{"compound": "In2GaPAs2", "space_group": "P1, #1", "method": "DFT (r2SCAN)", "computed largest energy gap near the Fermi level [eV]": 0.572, "computed electronic gap between occupied and empty levels [eV]": 0.572}
{"compound": "La2AsTe", "space_group": "R-3m, #166", "system": "neutral Te(As) center, 28-atom cell, from the pure elements", "method": "rMS-RPBEl", "remark": "doubtful: it includes the strain energy of another functional's geometry", "formation energy E_f [eV]": 0.11}
{"compound": "Zr8Pd5Pt3Sn2Ge2Si4", "space_group": "Cm, #8", "method": "AM05", "remark": "doubtful: it includes the strain energy of another functional's geometry", "formation energy per atom [eV atom⁻¹]": -0.88}
{"compound": "ScCu2Si2", "space_group": "I4/mmm, #139", "system": "neutral v(Si) center, 25-atom cell", "method": "DFT (r2SCAN)", "average outward breathing displacement of the defect's nearest neighbours [angstrom]": -0.122, "maximum displacement of a host atom from its unrelaxed position [angstrom]": 0.275}
{"compound": "Ba4PdCuZn2", "space_group": "P-6m2, #187", "system": "(11-20)-oriented surface, 11.2 Å film", "method": "vdW-DF3-opt1", "remark": "doubtful: it includes the strain energy of another functional's geometry", "γ_surf [J m⁻²]": 0.58}
{"compound": "Zr2Ti2C3", "space_group": "C2/m, #12", "system": "(001)-oriented surface, 15.8 Å film", "method": "r2SCAN+rVV10", "γ_surf [J m⁻²]": 2.38}
{"compound": "Ca8As5S", "space_group": "I-4", "method": "DFT (r2SCAN)", "density of states N(E) averaged over approximately EF ± 0.4 eV [states/eV per atom]": 0.471}
{"compound": "La3In2Ga", "space_group": "P-3m1, #164", "system": "(10-10)-oriented surface, 18.8 Å film", "method": "hybrid DFT (HSE06)", "computed band gap Eg [eV]": 0.00}
{"compound": "V3Fe4Ga", "space_group": "Pmmm", "method": "PET-OMat-S (machine-learned potential)", "Hill shear modulus [GPa]": 73.60, "Young's modulus (Voigt–Reuss–Hill average) [GPa]": 195.2, "Poisson's ratio νH in the Hill approximation": 0.326, "longitudinal acoustic velocity (polycrystalline average) [km s⁻¹]": 6.043, "vt (polycrystal) [km s⁻¹]": 3.068, "Debye temperature ΘD from the average sound velocity [K]": 449.2}
{"compound": "HfTaSi", "space_group": "P4/mbm", "method": "DFT (PBEsol)", "density of states N(E) averaged over approximately EF ± 0.4 eV [states/eV per atom]": 0.507, "Hill shear modulus [GPa]": 124.7, "Young's modulus (Voigt–Reuss–Hill average) [GPa]": 304.8, "elastic stiffness constant C11 [GPa]": 324.1, "elastic stiffness constant C12 [GPa]": 124.8, "elastic stiffness constant C13 [GPa]": 109.3}
{"compound": "TiCu2Ga", "space_group": "Fm-3m", "system": "(110) surface, 4.2 Å film", "method": "DFT (r2SCAN)", "work function Φ [eV]": 4.37}
{"compound": "MgAg2I4", "space_group": "I-42m, #121", "method": "PET-MAD-S 1.6 (machine-learned potential)", "Hill shear modulus [GPa]": 5.24, "Young's modulus (Voigt–Reuss–Hill average) [GPa]": 13.88, "elastic stiffness constant C11 [GPa]": 17.28, "elastic stiffness constant C12 [GPa]": 9.48, "elastic stiffness constant C13 [GPa]": 12.04, "elastic stiffness constant C33 [GPa]": 17.27}
{"compound": "ZrAuZn2", "space_group": "F-43m, #216", "system": "(110)-oriented surface, 9.1 Å film", "method": "DFT (PBEsol)", "work function Φ [eV]": 4.47}
{"compound": "ZrCuGa", "space_group": "F-43m, #216", "method": "PET-OMAD-S (machine-learned potential)", "bulk elastic modulus [GPa]": 115}
{"compound": "cubic spinel zinc gallate", "system": "vanadium replacing zinc, 1 in 4", "method": "r2SCAN+rVV10", "remark": "doubtful: the moment doesn't fit the electron count, so bands are partly filled on this k-mesh", "net magnetic moment of the simulation cell (spin only) [μ_B]": 2.708, "largest atomic spin magnetic moment [μ_B]": 2.037}
{"compound": "Sc6PdSi2", "space_group": "P-62m", "method": "DFT (PBEsol)", "formation energy per atom [eV atom⁻¹]": -0.61}
{"compound": "Ti3NiGe2Si2", "space_group": "Pm, #6", "system": "Mo(Ti) center (6-fold site), 1 in 12", "method": "hybrid DFT (HSE06)", "substitution energy E_sub [eV]": 0.67}
{"compound": "Au15AgIn4", "space_group": "P4/mmm, #123", "system": "Zn(In) center (site 2 of 2), 1 in 8", "method": "DFT (PBEsol)", "density of states N(E) averaged over approximately EF ± 0.4 eV [states/eV per atom]": 0.329}
{"compound": "NiAuSn6", "space_group": "C2/m, #12", "method": "DFT (LDA)", "remark": "doubtful: it includes the strain energy of another functional's geometry", "formation energy per atom [eV atom⁻¹]": -0.12}
{"compound": "cristobalite-type germanium dioxide", "space_group": "P4_12_12, #92", "system": "neutral v(O) center, 24-atom cell, Ge-rich", "method": "DFT (PBEsol)", "formation energy E_f [eV]": 0.55}
{"compound": "Hf2ZrTiO2", "space_group": "C2/m, #12", "method": "DFT (PBEsol)", "density of states N(E) averaged over approximately EF ± 0.4 eV [states/eV per atom]": 0.365, "HfTiO–HfZrO mixing energy (P2/m endmembers as reference) [meV per atom]": 28.52}
{"compound": "AlGa3Ge4Se4", "space_group": "Pm", "method": "HSE06+D3(BJ)", "remark": "doubtful: it includes the strain energy of another functional's geometry", "GaGeSe–AlGeSe mixing energy (R-3m endmembers as reference) [meV per atom]": -1.576}
{"compound": "AlB2-type vanadium diboride", "system": "Al(B) center, 1 in 16", "method": "DFT (PBEsol)", "density of states N(E) averaged over approximately EF ± 0.4 eV [states/eV per atom]": 0.402}
{"compound": "VHfTaC3", "space_group": "P3m1", "system": "neutral Ta-on-V antisite (site 2 of 2), 48-atom cell", "method": "DFT (PBEsol)", "density of states N(E) averaged over approximately EF ± 0.4 eV [states/eV per atom]": 0.337}